Calculated properties

[HSE06 with spin–orbit coupling] AgCoS2 (R-3m), holes: maximum S²σ/τ at 300 K for abs(S) ≥ 100 μV/K = 7.1 ×10¹⁰ W/(m K² s)
[r²SCAN with spin–orbit coupling] Hf2Pd2AlBi (I-42d), electrons (remark: The undoped crystal's own electrons and holes change the coefficient by 10 μV/K or more up to 10¹⁹ per cm³ at 600 K and up to 10²⁰ at 900 K, and the second set's often at heavier doping and lower temperature too. Those values hang on the gap, and on giving electrons and holes the same relaxation time. HSE06 gives these bands a gap of 0.56 eV): peak thermoelectric power factor per relaxation time at 300 K = 10 ×10¹⁰ W/(m K² s), peak thermoelectric power factor per relaxation time at 600 K = 28 ×10¹⁰ W/(m K² s), peak thermoelectric power factor per relaxation time at 900 K = 52 ×10¹⁰ W/(m K² s)
[r²SCAN with spin–orbit coupling] wurtzite-stannite Cu2HgGeS4 (Pmn21), holes (remark: The undoped crystal's own electrons and holes change the coefficient by 10 μV/K or more up to 10¹⁹ per cm³ at 600 K and up to 10²⁰ at 900 K, and the second set's often at heavier doping and lower temperature too. Those values, of which some even have their sign reversed, hang on the gap, and on giving electrons and holes the same relaxation time. r2SCAN usually makes a gap too narrow. HSE06 gives these bands a gap of 1.18 eV): peak thermoelectric power factor per relaxation time at 300 K = 10 ×10¹⁰ W/(m K² s), peak thermoelectric power factor per relaxation time at 600 K = 28 ×10¹⁰ W/(m K² s), peak thermoelectric power factor per relaxation time at 900 K = 42 ×10¹⁰ W/(m K² s)
[r²SCAN with spin–orbit coupling] Ag2CdSiTeS3 (Cm), electrons: maximum S²σ/τ at 900 K for abs(S) ≥ 100 μV/K = 8.7 ×10¹⁰ W/(m K² s)
[r²SCAN with spin–orbit coupling] Cd2ZnSe2S (Cmc21), holes: maximum S²σ/τ at 600 K for abs(S) ≥ 100 μV/K = 19 ×10¹⁰ W/(m K² s)
[HSE06 with spin–orbit coupling] lutetium pyrosilicate (P43212), electron carriers: peak thermoelectric power factor per relaxation time at 300 K = 2.8 ×10¹⁰ W/(m K² s), peak thermoelectric power factor per relaxation time at 600 K = 7.2 ×10¹⁰ W/(m K² s), peak thermoelectric power factor per relaxation time at 900 K = 12 ×10¹⁰ W/(m K² s)
[r²SCAN with spin–orbit coupling] C1 Hf2 Tl1 (P63/mmc), p-type transport (remark: The undoped crystal's own electrons and holes change the coefficient by 10 μV/K or more up to 10²¹ per cm³ at 300 K, up to 10²¹ at 600 K and up to 10²¹ at 900 K, and the second set's often at heavier doping and lower temperature too. Those values hang on the overlap, and on giving electrons and holes the same relaxation time. r2SCAN can close a real gap. HSE06 gives these bands no gap): peak thermoelectric power factor per relaxation time at 300 K = 1.9 ×10¹⁰ W/(m K² s), peak thermoelectric power factor per relaxation time at 600 K = 6.1 ×10¹⁰ W/(m K² s), peak thermoelectric power factor per relaxation time at 900 K = 10 ×10¹⁰ W/(m K² s)
[HSE06 with spin–orbit coupling] anti-Ruddlesden–Popper Ca4As2O (I4/mmm), electrons: maximum S²σ/τ at 900 K for abs(S) ≥ 100 μV/K = 12 ×10¹⁰ W/(m K² s)
[r²SCAN with spin–orbit coupling] Be2 Cu1 Ga1 S4 (I-42m), p-type transport: peak thermoelectric power factor per relaxation time at 300 K = 19 ×10¹⁰ W/(m K² s), peak thermoelectric power factor per relaxation time at 600 K = 48 ×10¹⁰ W/(m K² s), peak thermoelectric power factor per relaxation time at 900 K = 61 ×10¹⁰ W/(m K² s)
[r²SCAN with spin–orbit coupling] Au2 O7 Se2 (Pba2), p-type transport (remark: The undoped crystal's own electrons and holes change the coefficient by 10 μV/K or more up to 10¹⁸ per cm³ at 900 K, and the second set's often at heavier doping and lower temperature too. Those values hang on the gap, and on giving electrons and holes the same relaxation time. r2SCAN usually makes a gap too narrow. HSE06 gives these bands a gap of 3.03 eV; The holes are so heavy that they may hop rather than move in bands, which the calculation assumes): peak thermoelectric power factor per relaxation time at 300 K = 3.7 ×10¹⁰ W/(m K² s), peak thermoelectric power factor per relaxation time at 600 K = 2.3 ×10¹⁰ W/(m K² s), peak thermoelectric power factor per relaxation time at 900 K = 1.7 ×10¹⁰ W/(m K² s)
[HSE06 with spin–orbit coupling] Ga2 In6 O8 Pd1 (Fm-3m), electron carriers: maximum S²σ/τ at 600 K for abs(S) ≥ 100 μV/K = 5.0 ×10¹⁰ W/(m K² s), maximum S²σ/τ at 900 K for abs(S) ≥ 100 μV/K = 13 ×10¹⁰ W/(m K² s)
[r²SCAN with spin–orbit coupling] S2 Sc2 Se1 (Immm), electron carriers: maximum S²σ/τ at 300 K for abs(S) ≥ 100 μV/K = 16 ×10¹⁰ W/(m K² s)
[r²SCAN with spin–orbit coupling] Ga8As7N (F-43m), electrons (remark: The undoped crystal's own electrons and holes change the coefficient by 10 μV/K or more up to 10²⁰ per cm³ at 300 K, up to 10²⁰ at 600 K and up to 10²⁰ at 900 K, and the second set's often at heavier doping and lower temperature too. Those values, of which some even have their sign reversed, hang on the overlap, and on giving electrons and holes the same relaxation time. r2SCAN can close a real gap. HSE06 gives these bands no gap): peak thermoelectric power factor per relaxation time at 300 K = 4.3 ×10¹⁰ W/(m K² s), peak thermoelectric power factor per relaxation time at 600 K = 5.5 ×10¹⁰ W/(m K² s), peak thermoelectric power factor per relaxation time at 900 K = 8.4 ×10¹⁰ W/(m K² s)
[HSE06 with spin–orbit coupling] Ag1 Cu1 Te3 Zr1 (C2/m), electron carriers: peak thermoelectric power factor per relaxation time at 300 K = 12 ×10¹⁰ W/(m K² s), peak thermoelectric power factor per relaxation time at 600 K = 20 ×10¹⁰ W/(m K² s), peak thermoelectric power factor per relaxation time at 900 K = 27 ×10¹⁰ W/(m K² s)
[r²SCAN with spin–orbit coupling] La1 P7 (P21/c), p-type transport (remark: The undoped crystal's own electrons and holes change the coefficient by 10 μV/K or more up to 10¹⁹ per cm³ at 900 K, and the second set's often at heavier doping and lower temperature too. Those values hang on the gap, and on giving electrons and holes the same relaxation time. r2SCAN usually makes a gap too narrow. HSE06 gives these bands a gap of 1.43 eV): peak thermoelectric power factor per relaxation time at 300 K = 15 ×10¹⁰ W/(m K² s), peak thermoelectric power factor per relaxation time at 600 K = 21 ×10¹⁰ W/(m K² s), peak thermoelectric power factor per relaxation time at 900 K = 23 ×10¹⁰ W/(m K² s)
[HSE06 with spin–orbit coupling] YBi(AsO4)2 (I-4m2), holes: peak thermoelectric power factor per relaxation time at 300 K = 15 ×10¹⁰ W/(m K² s), peak thermoelectric power factor per relaxation time at 600 K = 31 ×10¹⁰ W/(m K² s), peak thermoelectric power factor per relaxation time at 900 K = 44 ×10¹⁰ W/(m K² s)